Simulation summary

Na2ZnSn2S6 (space group Fdd2), on the r2SCAN+rVV10 structure / G0W0 from PBE / calculated Eg (direct) 3.17 eV [observed: band gap 2.71 eV (orthorhombic)]